Calculated properties

crystal	space group	system	method	remark	result	measured
bcc Fe	Im-3m	-	revTPSS	-	density of states within about 0.2 eV of the Fermi level 0.909 states/eV per atom; mean Fermi velocity 4.164 10⁵ m/s; spin polarisation near the Fermi level 47.23 %; largest spin moment on one atom 2.166 μB	ordered moment 2.2 μB (bcc, for Fe, 0 K, neutron diffraction)
FePdB2	Amm2	(001) in-plane biaxial strain of +2.4%	DFT (PBE)	-	density of states within about 0.2 eV of the Fermi level 0.386 states/eV per atom; mean Fermi velocity 3.485 10⁵ m/s; spin polarisation near the Fermi level -15.28 %; largest spin moment on one atom 1.507 μB; energy relative to the unstrained cell 8.020 meV/atom; mean in-plane stress, positive in tension 5.797 GPa	-
Mg3CuO4	Pm-3m	on the lattice of Mg3CdO4	DFT (PBEsol)	-	density of states within about 0.2 eV of the Fermi level 0.192 states/eV per atom; shear modulus (Hill average) 62.03 GPa; Young's modulus (Hill average) 151.4 GPa; elastic constant C11 128.0 GPa; elastic constant C12 71.32 GPa; elastic constant C44 104.0 GPa	-
LaFe2P2	I4/mmm	2.5 GPa	rSCAN	-	density of states within about 0.2 eV of the Fermi level 0.683 states/eV per atom	-
Heusler Rh2NiSn	-	-	WC	-	density of states within about 0.2 eV of the Fermi level 1.262 states/eV per atom; mean Fermi velocity 1.858 10⁵ m/s; spin polarisation near the Fermi level -69.03 %; largest spin moment on one atom 0.589 μB	-
InGaAsBi	Pmm2	(100) in-plane biaxial strain of +2.4%	WC	-	density of states within about 0.2 eV of the Fermi level 0.188 states/eV per atom	-
PbSiGe2	R3m	+2.4% axial strain along [0001] at fixed cross-section	DFT (PBEsol)	-	density of states within about 0.2 eV of the Fermi level 0.171 states/eV per atom; mean Fermi velocity 6.489 10⁵ m/s; energy relative to the unstrained cell 4.722 meV/atom; uniaxial stress, positive in tension 2.281 GPa	-
BaSrIrO4	I4mm	(001) in-plane biaxial strain of -2.4%	DFT (PBEsol)	-	density of states within about 0.2 eV of the Fermi level 0.492 states/eV per atom; energy relative to the unstrained cell 19.02 meV/atom; mean in-plane stress, positive in tension -9.508 GPa	-
TiMoS2Te2	P-6m2	(0001) in-plane biaxial strain of +1%	r2SCAN meta-GGA	-	density of states within about 0.2 eV of the Fermi level 0.681 states/eV per atom	-
beta-tin-type InSb	I-4m2	(001) in-plane biaxial strain of -0.5%	DFT-LDA	-	density of states within about 0.2 eV of the Fermi level 0.415 states/eV per atom; mean Fermi velocity 11.67 10⁵ m/s	-
TaNbCo6	P-6m2	-	WC	-	density of states within about 0.2 eV of the Fermi level 0.970 states/eV per atom	-
TiNiSi4	Amm2	at 4 GPa	DFT-LDA	-	density of states within about 0.2 eV of the Fermi level 0.560 states/eV per atom	-
NaSbTe2	P4/mmm	-	DFT (PBEsol)	doubtful	density of states within about 0.2 eV of the Fermi level 0.288 states/eV per atom	-
Ru4Cu3Al3	C2/m	(001) in-plane biaxial strain of +1.5%	DFT (PBEsol)	-	density of states within about 0.2 eV of the Fermi level 0.815 states/eV per atom; energy relative to the unstrained cell 3.124 meV/atom; mean in-plane stress, positive in tension 2.600 GPa	-
SrBaRhO4	I4mm	+2.4% biaxial strain in the (001) plane, other dimensions held	DFT (PBEsol)	doubtful	density of states within about 0.2 eV of the Fermi level 0.654 states/eV per atom; spin polarisation near the Fermi level -36.26 %; largest spin moment on one atom 0.520 μB	-
Sn5C4Ge	R3m	-	AM05	-	density of states within about 0.2 eV of the Fermi level 0.316 states/eV per atom	-
TaTi2Al6	C222	-	r2SCAN meta-GGA	-	density of states within about 0.2 eV of the Fermi level 0.993 states/eV per atom	-
SrBaRu2O6	Fm-3m	-1.5% biaxial strain in the (001) plane	AM05	-	density of states within about 0.2 eV of the Fermi level 0.655 states/eV per atom; spin polarisation near the Fermi level 12.48 %	-
AgSn	R-3m	-	r2SCAN+D3(BJ)	-	density of states within about 0.2 eV of the Fermi level 0.320 states/eV per atom	-
Zr3VB4	Pm	-	DFT (PBEsol)	-	density of states within about 0.2 eV of the Fermi level 0.620 states/eV per atom	-
TeMoO6	P4/mmm	-	DFT-LDA	doubtful	density of states within about 0.2 eV of the Fermi level 0.101 states/eV per atom	-
WPI	P-6m2	-	optB88-vdW	-	density of states within about 0.2 eV of the Fermi level 0.605 states/eV per atom	-
SrPtSb	P-6m2	lattice fixed to that of BaPtSb	DFT (PBE)	doubtful: the k-mesh, or the interpolation on it, may be too coarse	density of states within about 0.2 eV of the Fermi level 0.558 states/eV per atom; mean Fermi velocity 5.490 10⁵ m/s	-
HfPdGe	P4/nmm	-	DFT (PBE)	-	density of states within about 0.2 eV of the Fermi level 0.738 states/eV per atom	-
Ta2Nb4C3	P-3m1	-	DFT (PBEsol)	doubtful	density of states within about 0.2 eV of the Fermi level 0.340 states/eV per atom	-
LiCa2Mg	Fm-3m	-1.5% biaxial strain in the (001) plane	DFT (PBE)	-	density of states within about 0.2 eV of the Fermi level 1.081 states/eV per atom; mean Fermi velocity 4.284 10⁵ m/s; energy relative to the unstrained cell 0.810 meV/atom; mean in-plane stress, positive in tension -0.240 GPa	-
NbMoN2	P-3m1	+2% biaxial strain parallel to (0001), zero out-of-plane strain	r2SCAN meta-GGA	-	density of states within about 0.2 eV of the Fermi level 0.415 states/eV per atom; mean Fermi velocity 5.680 10⁵ m/s; energy relative to the unstrained cell 18.59 meV/atom; mean in-plane stress, positive in tension 13.92 GPa	-
RuCoPtNi	Pmmm	-	WC	-	density of states within about 0.2 eV of the Fermi level 1.573 states/eV per atom; mean Fermi velocity 2.676 10⁵ m/s; spin polarisation near the Fermi level -4.73 %; largest spin moment on one atom 1.567 μB	-
YNbFe4	F-43m	-	DFT (PBE)	-	density of states within about 0.2 eV of the Fermi level 0.822 states/eV per atom; spin polarisation near the Fermi level -18.91 %; largest spin moment on one atom 1.782 μB	-
PtPdNi2Si4	Pm	-	DFT (PBEsol)	-	density of states within about 0.2 eV of the Fermi level 0.253 states/eV per atom	-
CrTe	Fm-3m	-	DFT (PBE)	-	density of states within about 0.2 eV of the Fermi level 0.431 states/eV per atom; mean Fermi velocity 6.819 10⁵ m/s; spin polarisation near the Fermi level 90.53 %; shear modulus (Hill average) 29.60 GPa; Young's modulus (Hill average) 76.26 GPa; elastic constant C11 130.1 GPa	-
Ru2Co4NiPt	P2/m	(010) in-plane biaxial strain of +3%	DFT (PBE)	-	density of states within about 0.2 eV of the Fermi level 1.404 states/eV per atom; spin polarisation near the Fermi level -31.75 %; largest spin moment on one atom 1.915 μB; energy relative to the unstrained cell 23.49 meV/atom; mean in-plane stress, positive in tension 10.11 GPa	-